According to DFT-r2SCAN, NiP in Pbca has a real part of the relative permittivity at 633 nm of 2.6 and an imaginary part of the relative permittivity at 633 nm of 23.
According to DFT-r2SCAN, Sr2Zn3GaSn4 in P-4m2 has a real part of the relative permittivity at 633 nm of 6.0 and an imaginary part of the relative permittivity at 633 nm of 25.
At the r2SCAN+rVV10 level, ordered PtTe1.5Se0.5 in C2/m shows a real part of the relative permittivity at 633 nm of -0.05 and an imaginary part of the relative permittivity at 633 nm of 28.
At the DFT-r2SCAN level, SmNiGa2 in Cmmm shows a real part of the relative permittivity at 633 nm of -3.5 and an imaginary part of the relative permittivity at 633 nm of 13.
At the DFT-r2SCAN level, Sc2Ni2Rh4P in I4/mmm shows a real part of the relative permittivity at 633 nm of -1.9 and an imaginary part of the relative permittivity at 633 nm of 29.
According to DFT-r2SCAN, Y2Co3Ga in P6_3/mmc has a real part of the relative permittivity at 633 nm of -2.9 and an imaginary part of the relative permittivity at 633 nm of 23.
According to DFT-r2SCAN, Sc4Ni2PdCu in R-3m has a real part of the relative permittivity at 633 nm of -1.5 and an imaginary part of the relative permittivity at 633 nm of 7.3.
At the DFT-r2SCAN level, LaPtGa2Ge in I4mm shows a real part of the relative permittivity at 633 nm of 2.9 and an imaginary part of the relative permittivity at 633 nm of 24.
According to DFT-r2SCAN, LaPdPt3B in P6/mmm has a real part of the relative permittivity at 633 nm of 0.00 and an imaginary part of the relative permittivity at 633 nm of 24.
At the DFT-r2SCAN level, Sc3Zn4Ge4 in C2/m shows a real part of the relative permittivity at 633 nm of 4.0 and an imaginary part of the relative permittivity at 633 nm of 21.
According to DFT-r2SCAN, Ti6Fe5 in Immm has a real part of the relative permittivity at 633 nm of 15 and an imaginary part of the relative permittivity at 633 nm of 33.
At the DFT-r2SCAN level, Zr4MoPd3 in P4/mmm shows a real part of the relative permittivity at 633 nm of -9.2 and an imaginary part of the relative permittivity at 633 nm of 17.